Simulation summary

ordered SnMo0.5W0.5O4 in Imm2, orthorhombic, superlattice period 1 + 1 | HSE | largest on-site spin moment: 2.447 μB
HfCrCN in I-4m2, tetragonal, superlattice period 1 + 1 | HSEsol | largest on-site spin moment: 2.530 μB
EuFCl in P4/nmm, tetragonal | GGA-PBEsol | largest on-site spin moment: 6.672 μB
gadolinium indate (GdInO3) in P3m1, trigonal, superlattice period 1 + 1 | TASK | largest on-site spin moment: 6.739 μB
MnCuNaSe2 in P3m1, trigonal | r²SCAN | largest on-site spin moment: 4.339 μB
MnCaO2 in Pmmm, orthorhombic, superlattice period 3 + 3 | HSE | largest on-site spin moment: 4.584 μB
americium(III) oxychloride (AmOCl) in P4/nmm, tetragonal | GGA-PBEsol | largest on-site spin moment: 6.012 μB
ErVS4 in I41/amd | TASK | largest on-site spin moment: 2.822 μB